First-principles data

[r²SCAN] ordered Cd0.5Hg0.5S in R-3m, Au substitutional on Hg, 1 in 7: cell length a = 4.070 Å, cell parameter along the c axis = 21.82 Å, average nearest-neighbor distance at the 2-coordinate dopant site = 2.270 Å, relative change in volume per atom = -1.651 %
[r2SCAN+rVV10] LiSO3F in C2/m, Na substitutional on Li, 1 in 8: cell length a = 8.386 Å, cell length b = 7.630 Å, cell parameter along the c axis = 4.671 Å, average nearest-neighbor distance at the 4-coordinate dopant site = 2.237 Å, relative change in volume per atom = 2.251 %